Calculated properties

HSE06 on r2SCAN geometries run on non-crystalline In–Ga–Zn oxide with [In]:[Ga]:[Zn] = 1:2:1, O atom (neighbours Ga at 1.86 Å (which has 4 O), Ga at 1.88 Å (4 O), Zn at 1.90 Å (3 O); 2.85 Å from the defect) at an O vacancy (charge +2; the missing O was bonded to 1 In, 1 Ga and 2 Zn; nearest metals Ga at 2.5 Å, In at 2.6 Å, Zn at 2.6 Å, Zn at 3.4 Å and Ga at 3.5 Å) (remark: such values missed their lab check; a learned potential made the glass) finished: C_Q(¹⁷O) = 6.80 MHz, EFG tensor asymmetry = 0.27
rev-vdW-DF2 run on interstitial N just below the surface of Mo/Si-terminated tetragonal MoSi2(110), the most weakly bound atom of an adsorbed layer of 5.6 N atoms/nm² (3 per cell), with the others left on the surface, most stable site up to 2.15 Å deep (remark: metastable, as a structure with another adatom moved lies lower) finished: maximum displacement of a substrate atom due to all N atoms in the supercell = 1.06 Å, substrate distortion energy E_dist per cell from all nitrogen atoms combined = 2.51 eV
rev-vdW-DF2 run on atomic carbon incorporated interstitially just below the Si-terminated (10-12) facet of TaSi2, 1.0 C atoms/nm², most stable site up to 2.15 Å deep finished: C–Ta nearest-neighbour distance = 2.41 Å
hybrid DFT (HSE06) run on rutile germanium oxide (P42/mnm), substitutional Au on the Ge site (AuGe), net spin 1 μB at charge 0 and 2 μB at charge -1 (remark: such values missed their lab check) finished: E_rel (q = 0, from the q = -1 geometry) = 1.13 eV, Huang–Rhys factor S for relaxation in charge state 0 from the geometry of charge state -1 = 15, ħω_eff, charge state q = 0, along the 0/-1 configuration coordinate = 69 meV, E_rel (q = -1, from the q = 0 geometry) = 1.22 eV, Huang–Rhys factor S for relaxation in charge state -1 from the geometry of charge state 0 = 17, ħω_eff, charge state q = -1, along the 0/-1 configuration coordinate = 66 meV
HSE06-D3(BJ)//r2SCAN+rVV10 run on bare InAs(110) surface, etch step (*As)2(*AsH)InBr → the surface without it + InBr(g) (InBr leaving; once the site has reacted with 1 HBr), 1.57 nm² cell (remark: not checked against measurements) finished: ΔE_rxn (to separated products) = 2.98 eV
r2SCAN-D4/SMD//B3LYP-D4 run on Si–O bond cleavage in SiH3-OH via acid hydrolysis with H3O⁺ in water, 3 further explicit waters, etchant at 1 mol/L, associative path (remark: this method missed its lab check; in ωB97M-V/SMD it lies below a neighboring minimum, so is no barrier from that side; probably too high, as the hydronium must stay beside the bond) finished: first transition-state free energy with respect to infinitely separated reactants (silicon–oxygen bond formation and hydrogen transfer, 25 °C) = 36.7 kJ/mol, Gibbs free energy of TS2 (Si–O bond cleavage with H transfer) relative to the separated reactants at 25 °C = 41.8 kJ/mol
PBEsol ΔSCF on r2SCAN+rVV10 geometries run on amorphous Al2O3 with 7.2 OH per nm², surface Al atom (bonded to 5 O, and to N of the adsorbate; 1.9 Å below the adsorbate-free surface's top heavy atom) beside intact adsorbed EtNH2, coverage 0.90 per nm² (remark: one small patch, and a learned potential made the glass; the surface is metastable, as it has a lower form) finished: Al 2p3/2 binding energy shift relative to the substrate peak = 0.48 eV
r2SCAN+rVV10 run on clean AlN(10-10), reaction SiH2Cl2(g) → SiH2Cl* + Cl* (dissociative adsorption; SiH2Cl goes to the N atom and Cl to the Al atom) at two bonded surface atoms (bare Al and bare N), 1.23 nm² cell (remark: its k-points omit Γ, so the gap may be too wide) finished: highest occupied orbital energy E_HOMO of the unreacted slab (vacuum level at zero) = -5.84 eV, slab LUMO energy relative to vacuum before the reaction step = -2.42 eV
PBEsol + dilute-defect thermodynamics run on WSi2 (tungsten silicide) (I4/mmm), antisite Si on the W sublattice (SiW) (remark: not checked against measurements; may not be converged with the cell's size) finished: effective formation energy at 300 °C in the stoichiometric crystal = 3.83 eV, effective defect formation energy E_f,eff from the local Arrhenius slope of concentration at 300 °C, off-stoichiometric with 0.2 at.% excess Si = 0.83 eV, effective defect formation energy E_f,eff from the local Arrhenius slope of concentration at 300 °C, off-stoichiometric with 0.2 at.% excess W = 8.72 eV
a collision-limit estimate on PBE0-D3(BJ) run on gas-phase reaction Co(Me-amd)2 → Co(Me-amd) + Me-amd, Me-amd: N,N'-dimethylacetamidinato (remark: not checked against measurements; a ground state's spin is unsure) finished: log10 of an upper bound on the high-pressure rate constant in s⁻¹ at 200 °C = -23.4, log10 of an upper bound on the high-pressure rate constant in s⁻¹ at 300 °C = -15.8, log10 of an upper bound on the high-pressure rate constant in s⁻¹ at 400 °C = -10.4
LAK on r2SCAN geometries run on silicon-doped GaSb (F-43m) with a dopant concentration of 2.7×10²⁰ atoms/cm³ (1.56% of the antimony replaced), periodic array of neutral dopants, at the undoped r2SCAN+rVV10 lattice, no spin-orbit coupling (remark: the same calculation in HSE06 missed its lab check) finished: computed bandgap shift of the undoped host with the same number of holes and a uniform compensating background = -0.003 eV, increase in the absorption threshold energy on adding the same number of holes to the undoped host in jellium = 0.317 eV, optical effective mass for the same hole doping modelled by a uniform neutralising background instead of dopants = 0.311 mₑ, bare plasma energy of the undoped host with the same number of holes in jellium = 1.10 eV
PBEsol (partly with r2SCAN force constants) + T-matrix and Boltzmann transport run on AlSb (F-43m), Zr on Al's site, charge +1, no free-carrier scattering (remark: the same calculation in r2SCAN missed its lab check on dopants that give free carriers; the defect's scattering is probably a little low) finished: κ_lat(300 K) at a defect concentration of 1×10¹⁷ cm⁻³ = 40.5 W m-1 K-1, lattice thermal conductivity κL (300 K, 1e18 defects/cm³) = 38.8 W m-1 K-1, κL at 300 K with 1 × 10¹⁹ defects/cm³ = 30.6 W m-1 K-1, κL at 300 K with 1 × 10²⁰ defects/cm³ = 16.0 W m-1 K-1, phonon thermal conductivity at 300 K and a defect density of 1 × 10²¹ cm⁻³ = 5.66 W m-1 K-1
LAK on r2SCAN geometries run on non-crystalline In–Ga–Zn oxide with [In]:[Ga]:[Zn] = 1:4:1, O atom (bonded to 1 In and 2 Ga; 2.84 Å from the defect) at an O vacancy (charge +2; the missing O was bonded to 1 In and 2 Ga; nearest metals In at 1.8 Å, Ga at 2.2 Å, Ga at 2.5 Å, In at 3.2 Å and Ga at 3.5 Å) (remark: such values missed their lab check; a learned potential made the glass; includes a lasting rearrangement of the glass) finished: C_Q(¹⁷O) = 5.13 MHz
DFT (r2SCAN) run on H diffusion along the coincidence interface of Ru(0001) with N-terminated TiN(111), matched at 16:13 surface cells, rotated by 13.9°, TiN strained by 0.3% and 0.3% (remark: this method missed its lab check; an idealized interface) finished: activation enthalpy of diffusion in the [2-1-10] direction, including any defect formation enthalpy = 0.67 eV, activation enthalpy of diffusion in the [01-10] direction, including any defect formation enthalpy = 0.67 eV, activation energy in the easiest direction minus the bulk value = 0.15 eV, activation energy in the easiest direction minus the bulk value, plus the segregation energy = 0.19 eV
DFT-PBEsol run on isolated Al adatom on Al(111) with 0.25 ML of Mo substituted into the surface layer (remark: the added element's arrangement is assumed) finished: shortest adatom–Mo bond length at the global-minimum site = 2.51 Å, adatom height at the lowest-energy site, relative to the outermost atom of the clean surface = 1.90 Å, atoms-in-molecules (AIM) charge at the lowest-energy site = 0.38 e, magnitude of the adatom's Hirshfeld magnetic moment (spin only) at the lowest-energy site = 0.00 Bohr magnetons
HSE06-D3(BJ)//r2SCAN+rVV10 run on (111) surface of germanium with one H atop every top-layer Ge atom, etch step (*Ge)GeCl3 + Cl(g) → *Ge• + GeCl4(g) (Cl• breaking the last Ge-Ge back bond), 1.25 nm² cell (remark: not checked against measurements; its electronic state is in doubt; without the halogen atom's spin-orbit coupling) finished: ΔEr from isolated reactants to desorbed products = -0.50 eV, reaction energy with products still adsorbed, relative to the separated reactants = -0.97 eV